Computed values

r²SCAN+U+rVV10 predicts that NaFe₂(SO₃)₂(OH)·H₂O (space group P-1, no. 2) has an a-axis electron effective mass of 1.7 mₑ.

r²SCAN gives ScZnCsF₆ (space group Imma, no. 74) an electron effective mass along b of 2.1 mₑ, an electron effective mass along [001] of 6.9 mₑ and an a-axis electron effective mass of 7.2 mₑ.

r²SCAN+rVV10 gives PaNaS₃ (space group R-3, no. 148) an electron mass m* in the basal (ab) plane of 7.4 mₑ and an electron effective mass along [001] of 42 mₑ.

r²SCAN predicts that HfAg₂KF₈ (space group P-1, no. 2) has an electron mass 13° off the [101] direction of 13 mₑ and a m_e* at 13° from the (010) plane normal of 44 mₑ.

r²SCAN+rVV10 predicts that PuCe₃Rb₄S₈ (space group R-3m, no. 166) has an electron mass m* in the basal (ab) plane of 14 mₑ.

r²SCAN gives K2PtNp3O12 (space group R-3m) an electron mass m* in the basal (ab) plane of 3.1 mₑ and an electron effective mass along [001] of 1.4 mₑ.

r²SCAN+rVV10 predicts that C₆H₇NS (space group Pc, no. 7) has an electron effective mass along b of 0.87 mₑ and an electron effective mass along [001] of 1.3 mₑ.

r²SCAN predicts that RbSr2PuO5 (space group Immm) has an electron effective mass along [001] of 22 mₑ.

r²SCAN gives KCuO2 (space group Cmcm) an electron effective mass along [001] of 0.68 mₑ, an electron effective mass along b of 3.6 mₑ and an a-axis electron effective mass of 6.9 mₑ.

r²SCAN gives YMoN3 (space group Pmc21) an a-axis electron effective mass of 1.1 mₑ, an electron effective mass along [001] of 1.3 mₑ and an electron effective mass along b of 1.4 mₑ.

r²SCAN+U gives FeTiP₂O₈ (space group P1, no. 1) an electron mass 5° off the [111] direction of 28 mₑ.

r²SCAN+rVV10 gives GeH2I2 (space group C2/m) an electron effective mass along b of 0.26 mₑ, an a-axis electron effective mass of 0.26 mₑ and an electron effective mass along [001] of 4.8 mₑ.

r²SCAN gives TiBiAcO₆ (space group P-31c, no. 163) an electron mass m* in the basal (ab) plane of 0.56 mₑ and an electron effective mass along [001] of 4.1 mₑ.

r²SCAN+rVV10 predicts that LaGeSe₃ (space group P2₁/c, no. 14) has a m_e* at 11° from the (100) plane normal of 0.46 mₑ, an electron effective mass along b of 0.78 mₑ and an electron mass 11° off the c-axis of 3.1 mₑ.

r²SCAN predicts that AuBiO₂ (space group R-3m, no. 166) has an electron mass m* in the basal (ab) plane of 0.47 mₑ and an electron effective mass along [001] of 0.44 mₑ.

r²SCAN predicts that CrKTeO₆ (space group P312, no. 149) has an electron mass m* in the basal (ab) plane of 34 mₑ.